First-principles data

Ca$_{3}$GeSe$_{4}$ (space group Pmn2$_{1}$, no. 31) by r²SCAN+rVV10 → E$_{form}$ -1.78 eV atom⁻¹
ZrNI (space group Ama2, no. 40) by r²SCAN+rVV10 → E$_{form}$ -1.66 eV atom⁻¹
Cs$_{2}$Ag$_{2}$Cl (space group I4/mmm, no. 139), ISPIN = 1 by vdW-DF3-opt2 → E$_{form}$ -0.79 eV atom⁻¹
Bi$_{2}$HgSe$_{2}$Br$_{4}$ (space group C2/m, no. 12) by r2SCAN meta-GGA → E$_{form}$ -0.63 eV atom⁻¹
Sr$_{3}$HfCu$_{2}$Sb$_{4}$ (space group I-42d, no. 122) by r2SCAN meta-GGA → E$_{form}$ -0.63 eV atom⁻¹
ZrOF$_{2}$·3H$_{2}$O (space group Cmcm, no. 63) by r²SCAN+rVV10 → E$_{form}$ -1.92 eV atom⁻¹
Rb$_{2}$Hg$_{3}$S$_{4}$ (space group Ibam, no. 72) by r²SCAN+rVV10 → E$_{form}$ -0.71 eV atom⁻¹
P$_{8}$O$_{17}$ (space group Pm, no. 6) by r²SCAN+rVV10 → E$_{form}$ -1.98 eV atom⁻¹